Simulation summary

When ZrGa12 [Fm-3m] is calculated with PET-OMat-S (machine-learned potential), the wavenumber of the lowest-lying optical phonon at the Brillouin zone centre (negative if imaginary) is -83.27 cm⁻¹.
When Cs2ClBr [P4/mmm] (+3.6% biaxial strain in the (001) plane, other dimensions held) is calculated with DFT-PBEsol, the wavenumber of the lowest-lying optical phonon at the Brillouin zone centre (negative if imaginary) is 27.74 cm⁻¹.
When Ca6PSbCl6 [P4/mmm] (at the lattice parameters of Ca6PAsCl6) is calculated with DFT-PBE, the wavenumber of the lowest-lying optical phonon at the Brillouin zone centre (negative if imaginary) is 53.36 cm⁻¹.
We ran DFT-PBE on dhcp Pd and found that its wavenumber of the lowest-lying optical phonon at the Brillouin zone centre (negative if imaginary) is 50.30 cm⁻¹.
We ran PET-OMat-S (machine-learned potential) on SnSi2Ge3 [I-4m2] ((001) in-plane biaxial strain of +1%) and found that its wavenumber of the lowest-lying optical phonon at the Brillouin zone centre (negative if imaginary) is 61.94 cm⁻¹.
When GaBAs2 [R3m] is calculated with DFT (LDA), the wavenumber of the lowest-lying optical phonon at the Brillouin zone centre (negative if imaginary) is 84.40 cm⁻¹.
When alpha-alane (AlH3) (uniaxially strained by +2% along [0001]) is calculated with DFT-PBE, the wavenumber of the lowest-lying optical phonon at the Brillouin zone centre (negative if imaginary) is 304.6 cm⁻¹.
We ran PET-OMAD-S+D3(BJ) (machine-learned potential) on RbMg2AsSe [I-4m2] and found that its wavenumber of the lowest-lying optical phonon at the Brillouin zone centre (negative if imaginary) is 23.28 cm⁻¹.